Calculated properties

crystal & symmetry & case & functional & remark & result & experiment \\
\hline
WFeIr6 & #123 & neutral Va_Ir (site 1 of 2), 32-atom cell, from the pure elements & HSE & doubtful: it includes the strain energy of another functional's geometry & energy of formation 3.33 eV & - \\
Sc2Co2Zn & Immm & (100) surface, 7.9 Å film & vdW-DF2 & doubtful: it includes the strain energy of another functional's geometry & E_surf 1.55 J m-2 & - \\
Ta4TiC5(010) slab & #71 & 8.8 Å film & GGA-PBEsol & - & E_vac − EF 3.63 eV & - \\
Sc2GeTe & #160 & - & MS-B86bl & doubtful: it includes the strain energy of another functional's geometry & ΔHf -0.99 eV/atom & - \\
YSO & #64 & - & HSE & - & atomic volume 16.5 Å3/atom & - \\
ScIn3Al3N7 & #8 & - & r²SCAN & - & calculated electronic band gap 1.63 eV & - \\
Cu3AsS4 & #215 & Be_As, 1 in 4 & r²SCAN & - & DOS near EF (about ±0.4 eV) 0.461 states/eV per atom & - \\
Ga4BP4Sb(11-20) slab & #160 & 3.8 Å film & HISS & doubtful: this k-mesh is coarse for a metal & ionization energy 5.94 eV & - \\
TiMnCu4Ga2 & #123 & - & WC & - & DOS near EF (about ±0.4 eV) 0.376 states/eV per atom; spin polarization near the Fermi level 7.04 %; maximum site-projected spin moment 3.720 μB & - \\
rutile titanium(IV) oxide & - & Ir_Ti, 1 in 8 & AM05 & - & calculated widest gap in the density of states around EF 0.444 eV; calculated HOMO-LUMO energy gap ΔEHL 0.000 eV & undoped TiO2 (rutile, P42/mnm): band gap 3.05 eV (298 K) \\
Li17CoO18 & #160 & far pair & AK13 & - & total magnetic moment per cell 1.999 μB; maximum site-projected spin moment 0.492 μB & - \\
Pb7S5Se2 & #2 & Al_Pb (site 1 of 4), 1 in 14 & GGA-PBEsol & doubtful: this method may have relaxed the cell to another structure than the given one & calculated widest gap in the density of states around EF 0.450 eV & - \\
LaZn2As2 & - & (10-11)-oriented slab, about 10 Å thick (on the ordered crystal's own axes) & HSE & - & calculated electronic band gap 0.00 eV & - \\
Sr2AuN & #166 & - & PET-OMAD-S (machine-learned potential) & - & G_VRH 25.68 GPa; Hill-averaged Young's modulus 65.39 GPa; C11 78.40 GPa; C12 28.39 GPa; C13 33.12 GPa; C33 87.98 GPa & - \\
HfP2O6Cl2 & #164 & - & HSE06+D3 & doubtful: the k-points may have missed a band edge, or a crossing of bands & CBM effective mass 1.12 mₑ & - \\
SrHN & Cmcm & (100) surface, 12.9 Å film & GGA-PBEsol & - & E_surf 0.45 J m-2 & - \\
CsRbH2Br4 & #97 & - & r²SCAN & - & ΔHf -1.27 eV/atom & - \\
La2Cu2P3 & #2 & S_P (8-fold site), 1 in 12 & GGA-PBEsol & - & DOS near EF (about ±0.4 eV) 0.296 states/eV per atom & - \\
Ti3Nb3GeSi2 & P-62m & - & GGA-PBEsol & - & bulk elastic modulus 178 GPa & - \\
FePt2Ni(100) slab & #119 & 3.7 Å film & LDA & - & DOS near EF (about ±0.2 eV) 1.288 states/eV per atom; maximum site-projected spin moment 3.108 μB & - \\
LaPd2Al4Si & #129 & - & TM & - & DOS near EF (about ±0.4 eV) 0.358 states/eV per atom & - \\
dipalladium silicide & #225 & - & HSE & - & DOS near EF (about ±0.4 eV) 0.417 states/eV per atom & - \\
In2SnSe(110) slab & #122 & 6.7 Å film & GGA-PBEsol & - & E_surf 0.42 J m-2 & - \\
LaPt6Ga4 & #187 & Si_Ga (9-fold site), 1 in 12 & r²SCAN & - & ΔE_sub -0.38 eV & - \\